First-principles data

* CrMnRb$_{2}$S$_{4}$ (space group Fddd, orthorhombic): r²SCAN+rVV10 average volume per atom 27 Å³/atom
* La$_{2}$O$_{2}$OsP$_{2}$Pt (space group P$\bar{4}$m2, tetragonal): r2SCAN meta-GGA average volume per atom 18 Å³/atom